DFT results

With hybrid DFT (HSE06), we obtain for the (110) Ta₃MoN₄ surface (P2/m) (7.5 Å film) a workfunction of 4.39 eV.
Calculations on phosphorus at the indium position in InNbO₄ (indium niobate) (P2/c) (1 in 4) with hybrid DFT (HSE06) yield a calculated width of the largest electronic gap close to E_F of 2.604 eV and a calculated gap between the highest occupied and lowest unoccupied levels of 2.604 eV.
With DFT (r2SCAN), we obtain for the (101) PdFeOTe surface (P4/nmm) (7.0 Å film) (remark: doubtful: this method may have relaxed the cell to another structure than the given one) a DOS within ~0.2 eV of E_F of 0.415 states/eV per atom, a near-E_F spin polarization of -22.99 % and a largest on-site spin moment of 3.655 μB.
With DFT (LDA), we obtain for Zn substituting for Li in CsLiHgSe2 (I-4m2) (1 in 5) a calculated width of the largest electronic gap close to E_F of 0.676 eV and a calculated gap between the highest occupied and lowest unoccupied levels of 0.000 eV.
Calculations on Ta5NbC3 (P3m1) with mBEEF yield a DOS within ~0.4 eV of E_F of 0.278 states/eV per atom.
Calculations on the neutral ruthenium vacancy (site 2 of 3) in Ru₇IrSi₈ (Fmmm) (32-atom cell, from the pure elements) with DFT (PBEsol) yield an energy of formation of 1.74 eV.
With MACE-MPA-0 (machine-learned potential), we obtain for AlTiSiN (P63mc) (remark: doubtful: it relaxed to a cell whose proportions differ from the given one's by over 8%; without LO-TO splitting) a highest phonon wavenumber at q = 0 (without LO–TO splitting) of 465 cm-1.
With DFT (LDA), we obtain for SnGe3STe2Se (P1) (remark: doubtful: it includes the strain energy of another functional's geometry) a mixing energy relative to SnGe₃STe₃ and SnGe₃SSe₃ in the Pm structure of -3.161 meV per atom.
With rev-vdW-DF2, we obtain for a neutral Zn vacancy (12-fold site) in Mg7YZn5 (Cm) (26-atom cell) a DOS within ~0.4 eV of E_F of 0.396 states/eV per atom.
With mBEEF, we obtain for the neutral carbon vacancy in ZrNbAlC (P6̄m2) (32-atom cell) a DOS within ~0.4 eV of E_F of 0.462 states/eV per atom.
With hybrid DFT (HSE06), we obtain for the (010) Y₂ScGaN₄ surface (C2/m) (6.5 Å film) an ionization potential of 3.74 eV.
With HISS, we obtain for tungsten at the scandium position (8-fold site) in Sc₄Pt₃Ag (R3̄m) (1 in 16) a DOS within ~0.4 eV of E_F of 0.483 states/eV per atom.